Compound  Symmetry  Functional  Formation energy referenced to the Cmc21 phases of Sr2SnSb2 and Sr2SnP2 [meV/atom]
Sr4Sn2SbP3  Cm, no. 8  HSE06  13.54